Computed values

Q: What does GGA-PBEsol give for the point defect $\mathrm{Ge_{Si}}$ (3-fold site) in monoclinic Hf$_{2}$Ni$_{2}$Si$_{3}$ [P2$_{1}$/m] (on 1 of 12 sublattice sites)?
A: The density of states within about 0.4 eV of the Fermi level is 0.418 states/eV per atom.

Task: estimate the rSCAN result for cubic PtAg$_{3}$ [Pm$\bar{3}$m].
Answer: density of states within about 0.4 eV of the Fermi level 0.297 states/eV per atom

Task: estimate the MGGAC result for Heusler Co2MnGa [Fm-3m].
Answer: density of states within about 0.4 eV of the Fermi level 0.849 states/eV per atom, spin polarisation near the Fermi level -7.77 % and largest spin moment on one atom 3.198 μB
As measured, it has an ordered moment of 3 μB (L21, for Mn).

Q: What does LAK give for the neutral point defect $\mathrm{Pt_{i}}$ in orthorhombic Pt$_{2}$B [Fddd] (supercell size: 24 atoms)?
A: The density of states within about 0.4 eV of the Fermi level is 0.344 states/eV per atom.